Calculated properties

PBEsol run on AgGeLiO3 in P212121 (remark: doubtful: the cell and its end members may not have kept one structure) finished: ΔH_mix relative to Ag2GeO3 (P212121) and Li2GeO3 (P212121) = -2.980 meV/atom